DFT results

Compound	Symmetry	Functional	Remark	net magnetization [μB per atom]
tetragonal GaPt8Ti8Ge4Si3	I-4m2	r2SCAN	-	0.0
tetragonal Pt4W	I4/m	r2SCAN	-	0.0
trigonal In2ZnAs2Te	P3m1	r²SCAN+rVV10	-	0.0
LaPaC2	R-3m	r²SCAN+rVV10	-	0.0
trigonal AgCo2Te	P-3m1	r2SCAN	-	0.0
delta-tungsten(VI) oxide	-	r2SCAN	-	0.0
B82-Zr2Al	P63/mmc	r2SCAN	-	0.0
cubic PtP4F12	I-43m	HSE06+D3	-	0.0
monoclinic Al5Mg3BiTe9	Pm	r²SCAN+rVV10	-	0.0
Pt3Ga2Si4	I4/mmm	r2SCAN	-	0.0
Sc11Ga4SnO24	P1	HSE06	-	0.0
orthorhombic CdSi2As3I	Ama2	r²SCAN+rVV10	-	0.0
Mn4BBi2	I4/m	r2SCAN	the magnetic order is undecided	0.0
orthorhombic SnAl2S4	Pccn	r²SCAN+rVV10	-	0.0
Ni5As4S2	P-3m1	r2SCAN	-	0.0
trigonal Ti2HfCN2	P3m1	r2SCAN	-	0.0